| Formula | Space group | Case | Method | Remark | Specific surface energy [J m⁻²] | observed |
|---|---|---|---|---|---|---|
| Na$_{3}$MgAlSnO$_{6}$ | C2, monoclinic | (131) facet | DFT-r2SCAN | - | 0.87 | - |
| BaTcO$_{3}$ | Pm$\bar{3}$m, cubic | (100) facet | DFT-r2SCAN | - | 1.29 | - |
| V$_{5}$S$_{8}$ (pentavanadium octasulfide) | C2/m, monoclinic | (201) facet | DFT-r2SCAN | - | 0.54 | - |
| Tl$_{2}$CdGeTe$_{4}$ | I$\bar{4}$2m, tetragonal | (100) facet | r2SCAN+rVV10 | - | 0.32 | - |
| Pd$_{2}$Cu$_{8}$AgAu$_{13}$ | Cmm2, orthorhombic | (111) facet | DFT-r2SCAN | - | 1.19 | - |
| Hf2C | Fd-3m | (311) surface | DFT-r2SCAN | - | 2.52 | - |
| LaBiO$_{2}$Te | I4mm, tetragonal | (116) facet | r2SCAN+rVV10 | - | 0.83 | - |
| Rb$_{2}$HfO$_{3}$ | Cmcm, orthorhombic | (100) facet | DFT-r2SCAN | - | 0.45 | - |
| HgZn$_{2}$O$_{3}$ | Fdd2, orthorhombic | (031) facet | DFT-r2SCAN | - | 0.85 | - |
| AgCd8 | I4/mmm | (411) surface | DFT-r2SCAN | - | 0.42 | - |
| ZnF2·H2O | Cmcm | (100) surface | DFT-r2SCAN | - | 0.35 | - |
| OsAsSe | P21/c | (001) surface | r2SCAN+rVV10 | - | 1.49 | - |
| (CO$_{2}$)(SO$_{2}$F$_{2}$) | Cmm2, orthorhombic | (010) facet | r2SCAN+rVV10 | - | 0.11 | - |
| anatase-type zirconium(IV) oxide | - | (102) facet | DFT-r2SCAN | - | 1.22 | ZrO2 (amorphous): mean surface energy 0.5 J/m² (surface in air, drop solution calorimetry) |
| InCl (indium monochloride) | Cmcm, orthorhombic | (131) facet | DFT-r2SCAN | perhaps lowered by a distortion | 0.11 | - |
| RuPtAs | Fm$\bar{3}$m, cubic | (100) facet | r2SCAN+rVV10 | - | 1.76 | - |
| ThPd$_{3}$Au$_{4}$ | P4mm, tetragonal | (111) facet | DFT-r2SCAN | - | 1.15 | - |
| CuS$_{2}$ (copper disulphide) | P$\bar{4}$2$_{1}$m, tetragonal | (001) facet | r2SCAN+rVV10 | - | 0.24 | - |
| FeCoSi$_{2}$ | P2$_{1}$, monoclinic | (101) facet | DFT-r2SCAN | - | 2.23 | - |
| La$_{2}$Po$_{3}$ | R$\bar{3}$m, rhombohedral | (0001) facet | DFT-r2SCAN | - | 0.04 | - |
| Ta$_{2}$NbW$_{2}$Re$_{4}$ | I4/mmm, tetragonal | (110) facet | DFT-r2SCAN | - | 3.16 | - |
| CsW$_{2}$ReTe$_{3}$ | P2$_{1}$/m, monoclinic | (20$\bar{1}$) facet | r2SCAN+rVV10 | - | 0.32 | - |
| Mg$_{12}$Zn$_{3}$GeSe$_{16}$ | I$\bar{4}$3m, cubic | (110) facet | DFT-r2SCAN | - | 0.43 | - |
| Ti$_{2}$ReBe | P4/mmm, tetragonal | (001) facet | DFT-r2SCAN | - | 2.25 | - |
| Ni$_{4}$Zn$_{3}$Ge | Im$\bar{3}$m, cubic | (321) facet, no spin | DFT-r2SCAN | - | 1.60 | - |
| monazite neodymium orthovanadate | - | (110) facet | DFT-r2SCAN | - | 0.58 | - |
| La(SeO$_{3}$)F | P2$_{1}$/c, monoclinic | (110) facet | DFT-r2SCAN | - | 0.43 | - |
| SrZn2F6 | P-31m | (11-22) surface | DFT-r2SCAN | - | 0.58 | - |
| LiZn$_{3}$InS$_{5}$ | C2, monoclinic | (30$\bar{1}$) facet | r2SCAN+rVV10 | - | 0.74 | - |
| (C$_{16}$H$_{17}$ONSe)(C$_{16}$H$_{17}$O$_{2}$N) | P1, triclinic | (110) facet | r2SCAN+D4 | - | 0.10 | - |
| Ca$_{2}$ZnSb$_{2}$ | I$\bar{4}$2d, tetragonal | (101) facet | r2SCAN+rVV10 | - | 0.82 | - |
| ScTaO$_{4}$ (scandium orthotantalate) | I4$_{1}$md, tetragonal | (100) facet | DFT-r2SCAN | - | 0.92 | - |